DFT results

1. amorphous In-Ga-Zn-O (In:Ga:Zn = 1:1:2), O atom (neighbours Zn at 1.81 Å (which has 3 O), Zn at 1.97 Å (4 O), In at 2.08 Å (4 O); 3.97 Å from the defect) at an O vacancy holding one H (charge 0; as H on metal; the missing O was bonded to 3 In and 1 Zn; nearest metals Zn at 1.9 Å, In at 2.2 Å, In at 2.8 Å, In at 3.4 Å and Zn at 3.8 Å): r2SCAN (remark: a learned potential made the glass; this form is never the stable one in HSE06) s-orbital spin population in the atom's PAW sphere 0.006 electrons, p-orbital spin population in the atom's PAW sphere 0.113 electrons
2. chlorine-passivated Si(100)-2×1 surface with a single Cl on every dimer atom, C atom (bonded to H, C and N; one of 2 alike) of intact adsorbed 1,3-dimethylimidazol-2-ylidene, coverage 0.85 per nm²: HSE06 ΔSCF on r²SCAN+rVV10 geometries (remark: a bond of the surface opens; less sure, as electrons probably drifted into a level that the hole pulls down) C 1s XPS peak position on a binding-energy scale zeroed at the adsorbate-free surface's vacuum level and calibrated with one measured line 291.92 eV
3. 4H-SiC, Ni_C center, 4H polytype, quasi-cubic (k) C site, charge +2, Ni relaxed off the site, like an interstitial beside a vacancy, no free-carrier scattering, 1e20 defects/cm³, averaged over directions: PBEsol (partly with r²SCAN force constants) + T-matrix and Boltzmann transport (remark: the same calculation in r2SCAN missed its lab check on dopants that give free carriers; the defect's scattering is probably a little low; from a small supercell, whose images affect the defect strongly) κ_lat(200 K) 193 W m⁻¹ K⁻¹, κ_lat(400 K) 97.6 W m⁻¹ K⁻¹, κ_lat(600 K) 71.1 W m⁻¹ K⁻¹
4. N adatom on Ir(111), the most weakly bound atom of an adsorbed layer of 5.2 N atoms/nm² (3 per cell), with the others left on the surface, most stable site: rev-vdW-DF2 (remark: metastable, as a structure with two adatoms bonded lies lower) vibrational wavenumber of N in the frozen host (lowest of its three modes) 455 cm-1, vibrational wavenumber of N in the frozen host (intermediate mode of three) 457 cm-1, highest of the three N normal-mode frequencies in a rigid host 568 cm-1
5. NH on the (111) surface of platinum: rev-vdW-DF2 net Bader charge of the adsorbate -0.41 e, ΔΦ upon adsorption (1 adsorbate per 1.29 nm²) -0.33 eV, upper end of the adsorbate's harmonic vibrational spectrum 3350 cm-1
6. aqueous conversion of [NbO(H3SiO4)(OH)3(H2O)]⁻ (distorted octahedral, singlet, ligand bound by 1 O, protonated at O ×3) to [NbO(H3SiO4)(OH)3]⁻ (trigonal bipyramidal, singlet, ligand bound by 1 O, protonated at O ×3), balanced by liquid water; ligand, in any protonation state: silicate: LC-ωPBE-D3(BJ)/SMD//B3LYP-D4 with no outer waters (remark: not checked against measurements) ΔG°(25 °C) -10.0 kJ mol⁻¹
7. c-BP, Ru_B center, charge +1, no free-carrier scattering, 1e20 defects/cm³, 300 K, relaxation-time approximation: r²SCAN + T-matrix and Boltzmann transport (remark: this method missed its lab check on dopants that give free carriers) frequency below which phonons carry 50% of the heat 6.0 THz, cutoff phonon mean free path for 50% accumulation of κ_lat 100 nm
8. reaction MoF5* + SiH3* → MoF4* + SiH3F* on Si-terminated hexagonal MoSi2(10-11): rev-vdW-DF2 (remark: the surface itself rearranges; the barrier may be too low, as DFT didn't follow the whole path) Mo–F distance in the transition state, breaking bond 2.16 Å, r(F···Si) of the newly forming bond in the transition structure 1.84 Å, ν_imag of the transition state (magnitude, slab frozen) 211 cm-1, q_Bader(ads) at the TS -1.65 e, ZPE correction to the forward barrier 0.03 eV
9. CHCC(ads) on IrSi(011) (b < a < c setting) with outermost Si layer: RPBE//rev-vdW-DF2 (remark: the same calculation in rev-vdW-DF2 missed its lab check) formation energy referenced to gas-phase CH4 and H2 6.23 eV
10. Mo (Im-3m, #229), vacancy-mediated niobium diffusion, on Mo's site, paired with a vacancy of Mo: optB86b-vdW on r²SCAN geometries (remark: not checked against measurements) migration barrier in all three dimensions 1.21 eV, peak energy of the highest impurity–vacancy exchange step, measured from the most strongly bound impurity–vacancy pair 1.05 eV, Eb(solute–vacancy), with Eb > 0 for attraction -0.01 eV
11. gas-phase dissociative electron attachment e⁻ + GeMe3(NH2) → GeMe3⁻ + NH2: CCSD(T)//ωB97X-D3(BJ) (remark: not checked against measurements) thermochemical threshold at 0 K 2.59 eV
12. reaction [MoO4]²⁻ + C9H7NO ⇌ [MoO3(C9H6NO)(OH)]²⁻ in aqueous solution, ligand, in any protonation state: 8-hydroxyquinolinate: ωB97M-V/C-PCM//B3LYP-D4 with no outer waters (remark: not checked against measurements, and ωB97M-V/SMD's mean absolute error on binding constants is 8.1 log units) common logarithm of the reaction equilibrium constant at 25 °C -5.4
13. gas-phase reaction Al(CH3)BrCl → Al(CH3)Cl + Br: r²SCAN+rVV10//PBE0-D3(BJ) (remark: not checked against measurements) enthalpy of reaction at 298 K 421.9 kJ mol⁻¹
14. B–W pair (neutral atoms, isolated), lowest electronic state found, classical scattering by the repulsive part of the potential, by centre-of-mass energy: scalar-relativistic ωB97M-V (remark: not checked against measurements) diffusion cross section at 100 eV 2.50 Å², diffusion cross section at 300 eV 1.47 Å², diffusion cross section at 1000 eV 0.710 Å², diffusion cross section at 3000 eV 0.324 Å²
15. reactant complex of the gas-phase abstraction CuI + SiH3 → Cu + SiH3I, doublet: PW6B95-D3(BJ)//ωB97X-D3(BJ) (remark: not checked against measurements) ΔH(298 K) relative to separated reactants -116.1 kJ mol⁻¹
16. gaseous BiF2, name: bismuth difluoride: r²SCAN-D4//ωB97X-D3(BJ) (remark: not checked against measurements; a ground state's spin is unsure) adiabatic electron affinity (EA_a) 1.77 eV, vertical detachment energy of the anion 2.85 eV
17. the reaction Me-amd* → CH3NC(CH2)NCH3* + H* on Ru(10-11), Me-amd: N,N'-dimethylacetamidinate: harmonic transition-state theory on r²SCAN+rVV10//rev-vdW-DF2 (remark: the same calculation in rev-vdW-DF2 missed its lab check on barriers) log10 of the forward rate coefficient in s⁻¹ at 200 °C 7.5, log10 of the forward rate coefficient in s⁻¹ at 300 °C 8.4, log10 of the forward rate coefficient in s⁻¹ at 400 °C 9.1, log10 of the reverse rate coefficient in s⁻¹ per surface site at 300 °C, for unit coverages of the reacting species 5.4
18. hexafluoroacetylacetone (enol) adsorbed on bare amorphous InGaZnO4, coverage 0.86 per nm², intact: rev-vdW-DF2//r²SCAN+rVV10 (remark: not checked against measurements; one small patch, and a learned potential made the glass; at best metastable, as a reacted form is lower in r2SCAN+rVV10; a bond of the surface opens) binding energy to the surface (negative if bound) -1.68 eV
19. amorphous In-Ga-Zn-O (In:Ga:Zn = 4:2:3), Zn atom (neighbours O at 1.93, 1.98, 1.99 and 2.02 Å; nearest metal Zn at 3.08 Å), defect-free, quenched sample 3: r²SCAN ΔSCF (remark: not checked against measurements; a learned potential made the glass) XPS chemical shift ΔEb of the Zn 2p level relative to its mean in the defect-free film -0.36 eV
20. amorphous In-Ga-Zn oxide (In:Ga:Zn = 1:3:6), O atom (neighbours Ga at 1.84 Å (which has 3 O), Ga at 1.93 Å (5 O), In at 2.14 Å (5 O); 5.65 Å from the defect) at an O vacancy holding one H (charge 0; as H on metal; the missing O was bonded to 1 Ga and 3 Zn; nearest metals Ga at 1.8 Å, Zn at 2.0 Å, Zn at 2.0 Å, Zn at 2.6 Å and In at 3.3 Å): r2SCAN (remark: not checked against measurements; a learned potential made the glass; this form is never the stable one in HSE06) contact hyperfine parameter for O-17 -52.0 MHz, smallest-magnitude ¹⁷O A-tensor principal component -36.1 MHz, ¹⁷O hyperfine principal value (intermediate in magnitude) -36.8 MHz, ¹⁷O hyperfine principal value (largest in magnitude) -83.2 MHz
21. cerium-doped tetragonal-phase Hf0.5Zr0.5O2 (P42/nmc), doping level 18.8% of cation sites, stress-free, one quasi-random Hf13Zr13Ce6O64 cell: LDA (remark: the same calculation in r2SCAN+rVV10 missed its lab check; the tetragonal cell is distorted, and is tetragonal only on average) relative energy with respect to the ferroelectric Pca2_1 phase -8.0 meV per formula unit
22. B2 RuAl: r²SCAN (VASP) (remark: not checked against measurements) resistivity–mean free path product, constant-λ approximation 5.58 ×10⁻¹⁶ Ω m²
23. zinc-blende InP (F-43m), F on P's site: DD-RSH-CAM (remark: a lower state may be missing) (2+/0) transition level above the valence band 0.69 eV, (2+/0) transition level below the conduction band 0.76 eV
24. an isolated pair of neutral Se and Os atoms, lowest electronic state found, spin-unrestricted: scalar-relativistic r²SCAN ⟨S²⟩ value at R = 0.8 Å 2.01, ⟨S²⟩ value at R = 0.9 Å 2.01, ⟨S²⟩ value at R = 1 Å 2.02, ⟨S²⟩ value at R = 1.1 Å 2.01, ⟨S²⟩ value at R = 1.2 Å 0.00, ⟨S²⟩ value at R = 1.3 Å 0.00